| crystal | space group | system | functional | result |
|---|---|---|---|---|
| Co$_3$Pt$_2$NiSi$_3$ | P3m1 | - | HSEsol | electronic DOS in a window of about ±0.4 eV centered on the Fermi energy 0.278 states/eV per atom |
| FePt$_4$Ni$_4$ (100) | I4/mmm | 7.8 Å thick | r²SCAN+rVV10 | surface energy 2.8 J m⁻² |